single Y impurity in phosphosilicate glass at 1 P : 8 Si, +1 charge state, average over supercells
functional: r2SCAN+rVV10 on r2SCAN geometries
remark: not checked against measurements; the glass is a bond-switching model; a lower path may be missing; charge or spin leaves the guest in some cells
migration barrier over 10 Å from the lowest-energy site: 4.78 eV

excess Ti atom in non-crystalline La2O3, +4 charge state, average over supercells
functional: HSE06 on r2SCAN geometries
remark: not checked against measurements; a learned potential made the glass; a saddle is unconfirmed; a lower path may be missing; the glass settles at the lowest site, which raises the barrier
migration barrier over 10 Å from the lowest-energy site: 8.54 eV

interstitial Ru in amorphous SiOCN containing 11% H, 0 charge state, average over supercells
functional: DFT (r2SCAN)
remark: not checked against measurements; the glass is a bond-switching model; a saddle is unconfirmed; an electronic state is unsure; a lower path may be missing
migration barrier over 10 Å from the lowest-energy site: 2.48 eV

excess Ni atom in non-crystalline In2O3, +3 charge state, average over supercells
functional: PBEsol on r2SCAN geometries
remark: not checked against measurements; a learned potential made the glass; a lower path may be missing
migration barrier over 10 Å from the lowest-energy site: 2.41 eV

Mo-atom interstitial in amorphous SiCN:H film material with hydrogen concentration of 21 at.%, +1 charge state, average over supercells
functional: PBEsol on r2SCAN geometries
remark: not checked against measurements; the glass is a bond-switching model; an electronic state is unsure; the guest binds to a flaw of the glass in some cells; charge or spin leaves the guest in some cells
migration barrier over 10 Å from the lowest-energy site: 4.82 eV

excess Ni atom in non-crystalline ZrO2, +2 charge state, average over supercells
functional: DD-PBE0 on r2SCAN geometries
remark: not checked against measurements; a learned potential made the glass; a lower path may be missing
migration barrier over 10 Å from the lowest-energy site: 3.07 eV

excess Mo atom in non-crystalline SrTiO3, +4 charge state, average over supercells
functional: DFT (r2SCAN)
remark: not checked against measurements; a learned potential made the glass; a saddle is unconfirmed; a lower path may be missing
migration barrier over 10 Å from the lowest-energy site: 5.53 eV

single Rh impurity atom in a borosilicate glass of composition four B to 15 Si, 0 charge state, average over supercells
functional: HSE06 on r2SCAN geometries
remark: not checked against measurements; the glass is a bond-switching model
migration barrier over 10 Å from the lowest-energy site: 0.89 eV

excess Sr atom in non-crystalline HfO2, +2 charge state, average over supercells
functional: r2SCAN+rVV10 on r2SCAN geometries
remark: not checked against measurements; a learned potential made the glass; a lower path may be missing; a saddle is unconfirmed; the glass settles at the lowest site, which raises the barrier
migration barrier over 10 Å from the lowest-energy site: 6.26 eV

an extra Co atom in amorphous Sc2O3, charge 0, mean over cells
functional: DD-PBE0 on r2SCAN geometries
remark: not checked against measurements; a learned potential made the glass; a lower path may be missing
migration barrier over 10 Å from the lowest-energy site: 1.85 eV